First-principles data

Calculations on the (110) ordered Hf0.8Ti0.2N surface (I4/m) (film 14.9 angstroms in thickness) with PBEsol+DMFT yield a max. long-lived d moment (PM state) of 0.166 Bohr magnetons, an instantaneous d-shell moment (maximum over sites) of 1.451 Bohr magnetons and a quasiparticle mass renormalization of 1.084.

With GGA-PBEsol, we obtain for a (001) surface slab of AlAu3Ga2 (~10 Å slab cut parallel to {001} of the tetragonal parent structure, with Pt occupying the outermost Au sites) a work function Φ of 4.7 eV.